Q: What does RPBE give for B1 GaAs?
A: The density of states within about 0.2 eV of the Fermi energy is 0.595 states/eV per atom and the average Fermi velocity is 9.015 10⁵ m/s.

Q: What does PBE give for MnCoNi₂ (space group No. 12)?
A: The density of states within about 0.2 eV of the Fermi energy is 1.061 states/eV per atom, the average Fermi velocity is 2.671 10⁵ m/s, the spin polarisation in the vicinity of the Fermi level is -29.58 % and the maximum atom-resolved spin moment is 3.075 Bohr magnetons.

Task: estimate the PW91 result for Ni₂RuGe (space group No. 225).
Answer: density of states within about 0.2 eV of the Fermi energy 1.316 states/eV per atom and average Fermi velocity 1.727 10⁵ m/s

Q: What does r2SCAN give for ordered Ba₀.₅Sr₀.₅Pd₂Sb₂ (space group No. 12) (on the lattice of BaSrPd4As4)?
A: The density of states within about 0.2 eV of the Fermi energy is 0.364 states/eV per atom.

Task: estimate the revPBE result for LaBiTi2O6 (space group R32) (at 7.5 GPa).
Answer: density of states within about 0.2 eV of the Fermi energy 0.378 states/eV per atom

Task: estimate the PBE result for an isolated sheet of ZrSnS₂Se₂ (-1% biaxial strain in its plane) (remark: doubtful).
Answer: density of states within about 0.2 eV of the Fermi energy 0.137 states/eV per atom

Task: estimate the LDA (VWN) result for Ru₃HgC (space group No. 221).
Answer: density of states within about 0.2 eV of the Fermi energy 1.355 states/eV per atom and maximum atom-resolved spin moment 0.000 Bohr magnetons

Q: What does LDA give for MoPI (space group No. 187) (at 4 GPa)?
A: The density of states within about 0.2 eV of the Fermi energy is 0.662 states/eV per atom.

Q: What does r2SCAN give for Co5Ge2Si3 (space group P4/mmm) (at 4 GPa)?
A: The density of states within about 0.2 eV of the Fermi energy is 0.306 states/eV per atom, the spin polarisation in the vicinity of the Fermi level is -14.16 % and the maximum atom-resolved spin moment is 0.911 Bohr magnetons.

Task: estimate the PBEsol result for ZrW (space group No. 65).
Answer: density of states within about 0.2 eV of the Fermi energy 1.244 states/eV per atom and average Fermi velocity 5.028 10⁵ m/s

Task: estimate the r2SCAN result for Ta₂WCN₂ (space group No. 6) (+3.6% uniaxial strain along [001], other dimensions held).
Answer: density of states within about 0.2 eV of the Fermi energy 0.140 states/eV per atom and axial stress under uniaxial loading (tensile positive) 18.31 GPa

Task: estimate the LDA result for MgPb (space group No. 123) (+3.6% biaxial strain in the (001) plane).
Answer: density of states within about 0.2 eV of the Fermi energy 0.419 states/eV per atom, average Fermi velocity 12.85 10⁵ m/s and mean in-plane stress σ∥ (positive = tensile) 0.607 GPa

Q: What does PBE give for NbNiAl₂ (space group No. 119) (+1% uniaxial strain along [100])?
A: The density of states within about 0.2 eV of the Fermi energy is 0.865 states/eV per atom, the average Fermi velocity is 2.880 10⁵ m/s, the E_strain is 0.214 meV/atom and the axial stress under uniaxial loading (tensile positive) is 0.543 GPa.

Task: estimate the RPBE result for CdFeO₂ (space group No. 123) (on the lattice of MgCdO2).
Answer: density of states within about 0.2 eV of the Fermi energy 0.974 states/eV per atom, average Fermi velocity 1.301 10⁵ m/s, spin polarisation in the vicinity of the Fermi level -97.91 % and maximum atom-resolved spin moment 3.726 Bohr magnetons

Q: What does optB86b-vdW give for Ga₃Sb₂As (space group No. 156)?
A: The density of states within about 0.2 eV of the Fermi energy is 0.040 states/eV per atom.

Task: estimate the PBE result for ordered SnS₀.₅Te₁.₅ (space group No. 156) (on the lattice of Mo2STe3).
Answer: density of states within about 0.2 eV of the Fermi energy 0.627 states/eV per atom